Within r2SCAN, Ba$_3$Pt$_7$Cu$_2$ [R$\bar{3}$m, no. 166] is found to have a N(E$_F$) including spin-orbit coupling of 0.41 per eV per atom.